4H-SiC–Lu₀.₇Al₀.₃O₁.₅ interface by r2SCAN with hybrid band edges (remark: a learned potential made the glass) -> valence-band offset ΔE_v (barrier for holes from 4H-SiC into Lu₀.₇Al₀.₃O₁.₅) 2.429 eV
TeO₂(100)/Pt(001) interface by r2SCAN+rVV10 (remark: this method failed a lab check: a work of adhesion's change between two substrates) -> ideal work of separation 0.91 J/m2, effective work of adhesion min(W_sep, 2γ_metal) 0.91 J/m2, angle of contact 129 degrees
MgGa₂ on top of InAs(100) by r2SCAN with HSE06 band edges (remark: this method failed its lab check) -> n-type SBH -0.65 eV, p-type SBH 0.90 eV
GaN–Mg₀.₆Ti₀.₄O₁.₄ interface by r²SCAN (remark: a learned potential made the glass) -> insulator density 3.265 g cm⁻³, ε_inf (insulator) 3.624